FGeI3 (R3m) | r²SCAN+rVV10 (remark: without LO-TO splitting) | highest zone-center phonon: 638 cm-1
CsKMo2S6 (P1) | DFT-r2SCAN (remark: without LO-TO splitting) | highest zone-center phonon: 505 cm-1
Bi2O12Si3Sm2 (I213) | DFT-r2SCAN (remark: without LO-TO splitting) | highest zone-center phonon: 986 cm-1
Hf2O7Rb2Sn (P-1) | DFT-r2SCAN (remark: without LO-TO splitting) | highest zone-center phonon: 652 cm-1
Li3Sn2Cl7 (Cm) | DFT-PBEsol (remark: without LO-TO splitting) | highest zone-center phonon: 359 cm-1
BBeN2Na (Fmmm) | DFT-r2SCAN (remark: without LO-TO splitting) | highest zone-center phonon: 1413 cm-1
S3TiTl2 (P21/m) | DFT-r2SCAN (remark: without LO-TO splitting) | highest zone-center phonon: 336 cm-1
InLi2O4Tl (I-4m2) | DFT-r2SCAN (remark: without LO-TO splitting) | highest zone-center phonon: 527 cm-1
Na2O20PSi2Sr2Ti4V (C2) | DFT-r2SCAN (remark: without LO-TO splitting) | highest zone-center phonon: 1057 cm-1
MoO6Sb2 (Pc) | r²SCAN+rVV10 (remark: without LO-TO splitting) | highest zone-center phonon: 957 cm-1
BrLuO3Th (P4/nmm) | r²SCAN+rVV10 (remark: without LO-TO splitting) | highest zone-center phonon: 598 cm-1
Br3KMg (P63/mmc) | r²SCAN+rVV10 (remark: without LO-TO splitting) | highest zone-center phonon: 346 cm-1
Sr2NdTaO6 (P21/c) | DFT-r2SCAN (remark: without LO-TO splitting) | highest zone-center phonon: 780 cm-1
Nd2O5Se2Ti2 (C2/m) | DFT-r2SCAN (remark: without LO-TO splitting) | highest zone-center phonon: 851 cm-1
Br2Cl2GePb (P1) | r²SCAN+rVV10 (remark: without LO-TO splitting) | highest zone-center phonon: 252 cm-1
C3In2N6 (C2/m) | DFT-r2SCAN (remark: without LO-TO splitting) | highest zone-center phonon: 2106 cm-1
Cs2PoSSe (Imm2) | DFT-PBEsol (remark: without LO-TO splitting) | highest zone-center phonon: 222 cm-1
BeF6Hf (C2/c) | DFT-r2SCAN (remark: without LO-TO splitting) | highest zone-center phonon: 846 cm-1
B3O6Y (C2) | DFT-PBEsol (remark: without LO-TO splitting) | highest zone-center phonon: 1482 cm-1
PdSi3P4 (I-42m) | r²SCAN+rVV10 (remark: without LO-TO splitting) | highest zone-center phonon: 505 cm-1
CaO6P2 (C2/m) | DFT-r2SCAN (remark: without LO-TO splitting) | highest zone-center phonon: 1328 cm-1
BiCl4Li (I41/a) | r²SCAN+rVV10 (remark: without LO-TO splitting) | highest zone-center phonon: 353 cm-1
TiO2 (Pmmn) | r²SCAN+rVV10 (remark: without LO-TO splitting) | highest zone-center phonon: 716 cm-1 [lab value: TiO2 (rutile, P42/mnm): highest zone-centre phonon = 24.78 THz (B2g mode, Raman scattering)]
As2K2O6Zr (R-3m) | DFT-r2SCAN (remark: without LO-TO splitting) | highest zone-center phonon: 767 cm-1